α-cristobalite SiO₂(101) (Si-H coverage 4.9 nm⁻²), reaction Si-H* + MoCl5 → Si-Cl* + MoHCl4, simulation cell cross-section 1.63 nm² by HSE06-D3(BJ)//r2SCAN+rVV10 with a CCSD(T) cluster correction (remark: r2SCAN+rVV10 missed its lab check on barriers) => apparent activation energy relative to the separated reactants 0.22 eV